Crystal & Case & Functional & Remark & Mean static electronic polarizability ⟨α⟩ [Å³] \\
\hline
gaseous GeCl4(py) & name: tetrachloro(pyridine)germanium & ωB97M-V without VV10//ωB97X-D3(BJ) & not checked against measurements & 22.4 \\
gaseous TeO3 & name: tellurium trioxide & ωB97M-V without VV10//ωB97X-D3(BJ) & not checked against measurements & 6.81 \\
gaseous RuMeF3 & name: trifluoro(methyl)ruthenium & ωB97M-V without VV10//ωB97X-D3(BJ) & not checked against measurements; a ground state's spin is unsure & 7.79 \\
gaseous AlCl(NCO) & name: chloro(isocyanato)aluminium & ωB97M-V without VV10//ωB97X-D3(BJ) & not checked against measurements & 10.2 \\
gaseous Ni(CO)2(py) & name: dicarbonyl(pyridine)nickel & ωB97M-V without VV10//ωB97X-D3(BJ) & not checked against measurements & 18.5 \\
gaseous As2 & name: diarsenic & ωB97M-V without VV10//ωB97X-D3(BJ) & not checked against measurements & 9.31 \\
gaseous MoMe3 & name: trimethylmolybdenum & ωB97M-V without VV10//ωB97X-D3(BJ) & not checked against measurements & 13.6 \\
gaseous GeMe3(CH2Ph) & name: (benzyl)trimethylgermane & ωB97M-V without VV10//ωB97X-D3(BJ) & not checked against measurements & 22.4 \\
gaseous HfCl3I & name: trichloroiodohafnium & ωB97M-V without VV10//ωB97X-D3(BJ) & not checked against measurements & 17.0 \\
gaseous AlBr3(PMe3) & name: tribromo(trimethylphosphine)aluminium & ωB97M-V without VV10//ωB97X-D3(BJ) & not checked against measurements & 22.5 \\
gaseous SbCl & name: antimony monochloride & ωB97M-V without VV10//ωB97X-D3(BJ) & not checked against measurements & 8.45 \\
gaseous SCl & name: sulfur monochloride & ωB97M-V without VV10//ωB97X-D3(BJ) & not checked against measurements & 5.36 \\
gaseous InHCl & name: chlorohydridoindium & ωB97M-V without VV10//ωB97X-D3(BJ) & not checked against measurements & 8.72 \\
gaseous TiClI & name: chloroiodotitanium & ωB97M-V without VV10//ωB97X-D3(BJ) & not checked against measurements & 12.8 \\
gaseous GeCl3(NH2) & name: aminotrichlorogermane & ωB97M-V without VV10//ωB97X-D3(BJ) & not checked against measurements & 11.8 \\
gaseous TeH(vinyl) & name: hydrido(vinyl)tellurium & ωB97M-V without VV10//ωB97X-D3(BJ) & not checked against measurements & 10.2 \\
gaseous CoH(CO)3 & name: tricarbonylhydridocobalt & ωB97M-V without VV10//ωB97X-D3(BJ) & not checked against measurements & 11.4 \\
gaseous GaCl2(OtBu) & name: (tert-butoxo)dichlorogallium & ωB97M-V without VV10//ωB97X-D3(BJ) & not checked against measurements & 16.1 \\
gaseous Si(OtBu)2 & name: bis(tert-butoxo)silicon & ωB97M-V without VV10//ωB97X-D3(BJ) & not checked against measurements & 20.4 \\
gaseous LuBr & name: lutetium monobromide & ωB97M-V without VV10//ωB97X-D3(BJ) & not checked against measurements & 16.6 \\
gaseous CaH & name: calcium monohydride & ωB97M-V without VV10//ωB97X-D3(BJ) & not checked against measurements & 18.7 \\
gaseous BMe2(OSiMe3) & name: dimethyl(trimethylsiloxy)borane & ωB97M-V without VV10//ωB97X-D3(BJ) & not checked against measurements & 15.6 \\
gaseous Ga(GeH3)Cl2 & name: dichloro(germyl)gallium & ωB97M-V without VV10//ωB97X-D3(BJ) & not checked against measurements & 13.8 \\
gaseous ZnCl(StBu) & name: (tert-butanethiolato)chlorozinc & ωB97M-V without VV10//ωB97X-D3(BJ) & not checked against measurements & 16.4 \\
gaseous FeCl2(CO) & name: carbonyldichloroiron & ωB97M-V without VV10//ωB97X-D3(BJ) & not checked against measurements & 10.4 \\
gaseous In(OAc) & name: (acetato)indium & ωB97M-V without VV10//ωB97X-D3(BJ) & not checked against measurements & 10.8 \\
gaseous Y(NH2)2 & name: diamidoyttrium & ωB97M-V without VV10//ωB97X-D3(BJ) & not checked against measurements & 19.6 \\
gaseous CoS2 & name: cobalt disulfide & ωB97M-V without VV10//ωB97X-D3(BJ) & not checked against measurements; a ground state's spin is unsure & 11.7 \\
gaseous TiF3 & name: titanium trifluoride & ωB97M-V without VV10//ωB97X-D3(BJ) & not checked against measurements & 4.68 \\
gaseous MoOCl(NMe2) & name: chloro(dimethylamido)oxomolybdenum & ωB97M-V without VV10//ωB97X-D3(BJ) & not checked against measurements; a ground state's spin is unsure & 14.1 \\
gaseous AsHF2 & name: difluoroarsine & ωB97M-V without VV10//ωB97X-D3(BJ) & not checked against measurements & 4.63 \\
gaseous GeO2 & name: germanium dioxide & ωB97M-V without VV10//ωB97X-D3(BJ) & not checked against measurements & 4.85 \\